Calculated properties

Task: estimate the r²SCAN with HSE06 band edges result for a substitutional Zn impurity at the Al site ($\mathrm{Zn_{Al}}$) in luzonite Ga$_{0.75}$Al$_{0.25}$As [P-43m, cubic] (an ordered alloy, with the pure elements as reservoirs) (remark: not checked against measurements).
Answer: ΔH$_{f}$ (E$_{F}$ = E$_{VBM}$ + E$_{g}$/2) 0.64 eV and stable charge state q at midgap E$_{F}$ -1 e

Q: What does HISS give for Cl on O's site in amorphous In-Ga oxide (In:Ga = 1:2) (mean over sites) (remark: a learned potential made the glass; not checked against measurements; some of its traps are shallow in r2SCAN, and may ionise in a larger cell)?
A: The (1+/1-) level's depth below the conduction band minimum is -0.24 eV.

Task: estimate the HSE06 ΔSCF on r²SCAN geometries result for a C–Ga defect pair ($\mathrm{C_{O}}$–$\mathrm{Ga_{i}}$) in monoclinic gallium oxide (charge +1, on the Ga site with 4 O at 1.84 to 1.87 Å and the O site with 3 Ga at 1.84 to 1.94 Å, atom: Ga with 1 C at 1.82 Å, 3 O at 1.87 to 1.94 Å and 1 Ga at 2.52 Å, part of the defect) (remark: such values missed their lab check, which had only other elements).
Answer: Ga 2p binding energy minus its site-averaged value in the defect-free lattice 0.03 eV

Q: What does HSE06 give for Te-doped m-Hf$_{0.5}$Zr$_{0.5}$O$_{2}$ (P21/c), 6.25 cat% Te (stress-free, one quasi-random Hf15Zr15Te2O64 cell) (remark: not checked against measurements)?
A: The computed band gap (counting any defect levels) is 4.51 eV.

Q: What does transition-state theory on HSE06-D3(BJ)//r²SCAN+rVV10 give for tetrakis(dimethylamido)hafnium adsorbed on a full inhibitor layer of aniline (bound by aniline + OH* → C6H6N* + H2O; 4.3 per nm²), less one molecule per cell, on a-InGaZnO$_{4}$ with an OH site density of 6.9 sites/nm² (1.16 nm² cell) (remark: not checked against measurements; one patch of a glass that a learned potential made; the slab has a lower form; with estimated vibrations)?
A: The Arrhenius E$_{a}$ for molecular desorption at 250 °C is 0.86 eV, the log10(k$_{des}$/s⁻¹) for molecular desorption at 150 °C is 8.8, the log10(k$_{des}$/s⁻¹) for molecular desorption at 250 °C is 10.8 and the log10(k$_{des}$/s⁻¹) for molecular desorption at 350 °C is 12.1.

Q: What does ωB97M-V//ωB97X-D3(BJ) give for gaseous MnCpF (name: (cyclopentadienyl)fluoromanganese) (remark: not checked against measurements; a ground state's spin is unsure; the ion may have a lower form)?
A: The EA (adiabatic) is 0.15 eV and the vertical detachment energy (VDE) of the anion is 1.31 eV.

Task: estimate the PBEsol + Landauer transport result for the Σ37 (743)[-111] symmetric tilt grain boundary in CsCl-type RuAl (remark: the same calculation in r2SCAN missed its lab check on pure metals' clean boundaries; may depend on the cell's size).
Answer: RA product 0.739 fΩ m², average reflection probability R 50.3 % and areal Landauer conductance 0.6799 ×10¹⁵ S/m²

Task: estimate the r²SCAN + a Boltzmann size-effect model result for half-Heusler MgNiBi ((111) top surface, current along [10-1], single crystal with fully diffuse surfaces) (remark: not checked against measurements; its bulk resistivity comes from a calculation that missed its lab check).
Answer: film resistivity ρ at t = 5 nm, T = 295 K 22.1 μΩ·cm, film resistivity ρ at t = 10 nm, T = 295 K 15.9 μΩ·cm and film resistivity ρ at t = 20 nm, T = 295 K 12.7 μΩ·cm

Task: estimate the HSE06 on r²SCAN geometries result for an H atom (neighbours Zn at 1.64 Å (which has 3 O), Zn at 1.73 Å (3 O); nearest O at 2.65 and 2.77 Å) at an O vacancy holding one H (charge 0; as H on metal; the missing O was bonded to 1 In and 3 Zn; nearest metals Zn at 2.0 Å, Zn at 2.2 Å, Zn at 2.3 Å, In at 2.4 Å and Zn at 2.7 Å) in amorphous In-Zn mixed oxide with a molar In-to-Zn ratio of 1:2 (remark: not checked against measurements; a learned potential made the glass; it may ionize in a larger cell; this form is never the stable one in HSE06).
Answer: ¹H isotropic hyperfine coupling constant 25 MHz, ¹H hyperfine interaction along the principal axis of weakest coupling 21.2 MHz, principal value of A(¹H) with the second-largest magnitude 21.5 MHz and ¹H hyperfine coupling tensor principal component (largest in magnitude) 32.2 MHz

Task: estimate the HSE06 on r²SCAN+rVV10 geometries result for rock-salt Al$_{0.67}$Sc$_{0.33}$N doped with 4.17 at.% Gd (cation basis) (stress-free, one quasi-random Al30Sc16Gd2N48 cell) (remark: this method missed its lab check; 4f levels left out).
Answer: computed band gap (counting any defect levels) 2.19 eV

Q: What does r²SCAN give for NbN (niobium nitride) [Fm-3m, cubic] (in tension along [111], other stresses relaxed) (remark: in r2SCAN the structure is unstable, or nearly so, even before it's strained)?
A: The E$_{strain}$ at tensile strain ε = 60% is 2126.9 meV/atom.

Q: What does HSE06 give for a P–H defect pair ($\mathrm{P_{Si}}$–$\mathrm{H_{i}}$) in α-quartz silica (charge -1, spin 1/2, about C1 symmetry, nucleus: Si with 4 O at 1.59 to 1.63 Å, 2.97 Å from the atom with the most spin) (remark: this charge is never the stable one)?
A: The integrated spin magnetization in the atom's Voronoi volume is 0.008 electrons, the PAW-sphere s spin population of the atom is 0.001 electrons, the local p-channel spin population (PAW-sphere projection) is 0.003 electrons and the integrated d spin density inside the atomic PAW sphere is 0.003 electrons.

Q: What does r²SCAN+rVV10 give for the band of the Si-P stretch of PH2 bonded to Si (mixed with the motion of the slab's own bonds; one mode per cell) at the reacting site after the step PH3(g) → PH2* + H* (at the two atoms of one dimer (bare Si and bare Si)) on clean Si(001)-(2×1) surface (2.4 nm² cell) (remark: the product may have lower forms)?
A: The average length of the stretching bonds is 2.269 Å, the Cartesian force constant of the bonded pair projected onto the bond axis is 9.3 eV/Å² and the relative contribution of the named vibration to the band is 73 %.

Q: What does r²SCAN give for an O atom (bonded to 3 In and 1 Zn; 3.93 Å from the defect) at interstitial H (charge -1; as H on metal; nearest metals Zn at 1.7 Å, In at 1.9 Å, Zn at 2.3 Å, In at 2.7 Å and In at 3.3 Å) in amorphous In-Ga-Zn oxide (In:Ga:Zn = 3:1:1) (remark: such values missed their lab check; a learned potential made the glass; usually not the lowest form at this charge; includes a lasting rearrangement of the glass)?
A: The ¹⁷O NMR quadrupolar coupling parameter C_Q is 2.47 MHz and the quadrupolar asymmetry parameter η$_{Q}$ is 0.45.

Task: estimate the RPBE ΔSCF on r²SCAN+rVV10 geometries result for an N atom (in H3N2; bonded to 2 H and N, and to Mo of the surface) of the adsorbed product of the step N2H4 → NHNH2* + H* (N2H4 dissociates at a bond to H) on Mo(110)-(2×1) with 0.5 ML of O in threefold hollow sites (coverage 0.89 per nm²) (remark: not checked against measurements; the product may have lower forms).
Answer: N 1s core-level shift (CLS) referenced to N with 2 H and one N as neighbors in the free N$_{2}$H$_{4}$ molecule, with the surface's pre-adsorption work function added -0.41 eV

Q: What does ωB97M-V//ωB97X-D3(BJ) give for dissociative electron attachment to gas-phase IrO$_{2}$F$_{2}$ yielding O⁻ and IrOF$_{2}$ (remark: not checked against measurements; unsure, as CCSD(T) disagrees)?
A: The reaction threshold energy from thermochemistry at 0 K is 1.42 eV.

Task: estimate the ωB97M-V/SMD//B3LYP-D4 result for the aqueous cleavage of the Ge-Si bond of GeHF2-SiH3 (a cluster model of SiGe) by water (3 further explicit waters, in pure water, an alternative to the lowest path found, associative path) (remark: this method missed its lab check; rough, as a constrained structure stands in for a saddle; ωB97M-V's barriers for Ge and SiGe are far above those from measured etch rates).
Answer: largest free energy barrier at 25 °C measured from the reactants or any preceding minimum 175.3 kJ/mol

Task: estimate the r²SCAN + Landauer transport result for B in an interstitial site of the Σ3 (112)[1-10] symmetric tilt boundary of CsCl-type NiAl (2.49 solute atoms per nm²) (remark: this method missed its lab check on pure metals' clean boundaries; may not be converged).
Answer: additional specific resistance due to the solute 0.163 fΩ m², RA product 0.454 fΩ m², average reflection probability R 32.2 % and areal Landauer conductance 0.7097 ×10¹⁵ S/m²

Q: What does rev-vdW-DF2 on r²SCAN+rVV10 geometries give for the reaction Si-CH3 + HF → Si-F + CH4 of one molecule with one Si-CH3 bond in methylated silica glass (SiCOH) with three Si atoms for every two methyl groups (simulation cell Si$_{27}$C$_{18}$O$_{45}$H$_{54}$) (at one 1.83 Å bond picked as typical, with the attacked Si bonded to 3 O and 1 C, and the leaving C to 3 H and 1 Si at angles of 110°, 110° and 113° to the bond) (remark: the same calculation in r2SCAN+rVV10 missed its lab check on reaction energies; the glass is a bond-switching model)?
A: The net reaction energy (zero at infinitely separated molecule and glass, byproduct evolved as free gas, exothermic negative) is -1.40 eV.

Task: estimate the scalar-relativistic PBE0 result for an isolated pair of neutral Cd and La atoms (lowest electronic state found, relative to the separate atoms) (remark: not checked against measurements).
Answer: interatomic potential energy U(r) at r = 0.8 Å 727.5 eV, interatomic potential energy U(r) at r = 0.9 Å 455.4 eV, interatomic potential energy U(r) at r = 1 Å 285.7 eV, interatomic potential energy U(r) at r = 1.1 Å 182.5 eV, interatomic potential energy U(r) at r = 1.2 Å 119.6 eV and interatomic potential energy U(r) at r = 1.3 Å 80.42 eV

Task: estimate the LDA on r²SCAN+rVV10 geometries result for a slab model of the orthorhombic Pca21 HfO$_{2}$ (111) surface (free-standing, 3 cation layers) (polar axis c, with 1 × (F⁻ added on the positive face and O replaced by F on the negative face) per 45 Å² cell) (remark: not checked against measurements).
Answer: surface energy per unit area (mean of both faces, relative to the crystal and free HF and H2O at 0 K) 1.04 J/m2, E$_{rel}$ w.r.t. bulk monoclinic P21/c, HF(g) and H$_{2}$O(g) at 0 K 536.6 meV per cation, relative energy of the parent bulk polymorph, referenced to bulk monoclinic P21/c 48.6 meV per cation, formation energy per surface charge pair from the bare film and HF, with H$_{2}$O as byproduct (negative values are favorable) -3.050 eV and E$_{vac}$ at the face with positive polarisation charge referenced to E$_{vac}$ at the face with negative polarisation charge 0.49 eV

Task: estimate the r²SCAN on r²SCAN+rVV10 geometries result for a free-standing SnO$_{2}$(100) thin film (rutile, P42/mnm, 6 cation layers) (2×1 cell, with 2 HF taken up on each face per 30 Å² cell) (remark: not checked against measurements; sensitive to the arrangement of H).
Answer: vacuum-level difference ΔE$_{vac}$ between the two sides (absolute value) 0.00 eV

Task: estimate the optB88-vdW//rev-vdW-DF2 result for SiH$_{2}$CH$_{3}$* dissociation into CH$_{3}$* and SiH$_{2}$* on Ru(0001) (remark: not checked against measurements; a bond is so stretched that an adsorbate may be little more than its pieces).
Answer: reaction energy E$_{rxn}$, non-interacting separate adsorbates 0.44 eV

Q: What does rev-vdW-DF2 with HSE06 band edges give for interstitial Mg ($\mathrm{Mg_{i}}$) in ordered Hf$_{0.5}$Zr$_{0.5}$O$_{2}$ [P2$_{1}$, monoclinic] (an ordered alloy, with the pure elements as reservoirs) (remark: a lower state may be missing; not checked against measurements)?
A: The ΔH$_{f}$ (E$_{F}$ = E$_{VBM}$ + E$_{g}$/2) is 0.78 eV and the stable charge state q at midgap E$_{F}$ is 2 e.

Q: What does r²SCAN+rVV10 give for the reaction aniline → NHPh* + H* (by N-H scission, opening one of the surface's Si-N bonds) on OH- and NH-terminated β-Si$_{3}$N$_{4}$(0001) (6.0 OH/nm², 6.0 NH/nm²) (1.50 nm² cell) (remark: the slab has a lower form)?
A: The H–N separation at the saddle point for the bond that forms is 1.51 Å, the N–Si separation at the saddle point for the bond that forms is 1.85 Å, the N–H separation at the saddle point for the bond that breaks is 1.13 Å, the N–Si separation at the saddle point for the bond that breaks is 2.48 Å and the lower bound on the saddle-point imaginary frequency is 602 cm-1.

Q: What does HISS give for H interstitial near the amorphous HfO$_{2}$/amorphous InGa$_{3}$Zn$_{2}$O$_{8}$ interface (3.3 Å into the amorphous InGa3Zn2O8 from interface 2, bonded to 1 O at charge +1, bonded to 1 O at charge -1) (remark: one site in one model; one charge is only metastable; the glass itself may hold the carrier; includes a wider rearrangement of the stack; the H stays a proton, with its electrons on the stack's own atoms; not converged with the cell's size; its depth differs with its charge; the same calculation in HSE06 missed its lab check)?
A: The E$_{t}$ − E$_{v}$ (+1/-1), a-InGa$_{3}$Zn$_{2}$O$_{8}$ is 4.42 eV.

Q: What does r²SCAN+rVV10 give for a free-standing (-111) film of 6 cation layers cut from monoclinic (P21/c) HfO2 (bare, doped with 1 La for Hf and 1 F for O per 44 Å² cell, dopants in the outermost cation layer) (remark: not checked against measurements)?
A: The mean CN_eff(La) is 5.9, the mean La bond distance is 2.390 Å, the average atoms-in-molecules (AIM) charge on lanthanum is 2.18 e, the mean number of cations bound to F is 2, the mean F bond distance is 2.170 Å and the average atoms-in-molecules (AIM) charge on fluorine is -0.78 e.

Task: estimate the HSE06 result for a substitutional Zn impurity at the Al site ($\mathrm{Zn_{Al}}$) in ordered In$_{0.75}$Al$_{0.25}$As [P-43m, cubic] (an ordered alloy).
Answer: d$_{NN}$(Zn–As) at q = -1 2.47 Å and zinc displacement from the lattice site in the -1 charge state 0.01 Å

Task: estimate the B2GP-PLYP-D3(BJ)//ωB97X-D3(BJ) result for dissociative electron attachment to gas-phase HfHF yielding H⁻ and HfF (remark: not checked against measurements).
Answer: reaction threshold energy from thermochemistry at 0 K 2.04 eV

Q: What does ωB97M-V//ωB97X-D3(BJ) give for dissociative electron attachment to gas-phase FeH$_{2}$(CO)$_{2}$ producing FeH$_{2}$(CO)⁻ and CO (remark: not checked against measurements)?
A: The reaction threshold energy from thermochemistry at 0 K is -0.44 eV.

Task: estimate the a collision-limit estimate on PBE0-D3(BJ) result for the gas-phase reaction NbPhF4 → NbF4 + Ph (remark: not checked against measurements).
Answer: log10(k∞,max/s⁻¹) at 200 °C -9.8, log10(k∞,max/s⁻¹) at 300 °C -4.6 and log10(k∞,max/s⁻¹) at 400 °C -1.0

Q: What does ωB97M-V//r²SCAN+rVV10 give for SiH3Cl adsorbed on a-Al$_{2}$O$_{3}$ with an OH site density of 7.2 sites/nm² (1.11 nm² cell) (remark: not checked against measurements; includes a surface proton's move; one patch of a glass that a learned potential made; the slab has a lower form)?
A: The adsorption energy of the intact molecule, negative when bound is -1.10 eV.